Simulation summary

compound	method	remark	reaction energy (each species adsorbed separately) [eV]
the reaction SiH2* → SiH* + H* on Mo(111)	RPBE//rev-vdW-DF2	not checked against measurements	-0.33
CH3CH(CH2)NC(CH3)N* → CH3C(N)NCH(CH2)CH2* + H* on Al/Co-terminated CoAl(110)	RPBE//rev-vdW-DF2	not checked against measurements	0.28